When a 2D slab of GeCrTe3 is calculated with PBEsol, the magnetization M is 0.60 μB per atom.
When a (11-20)-oriented trigonal NiCoFe surface (P3m1, no. 156) (d_slab = 6.2 Å) is calculated with PBEsol, the magnetization M is 1.71 μB per atom.
When trigonal CrTiSb2 (P-3m1, no. 164) is calculated with PBEsol, the magnetization M is 0.48 μB per atom.
We ran revPBE on elpasolite CoNaRb2F6 and found that its magnetization M is 0.40 μB per atom.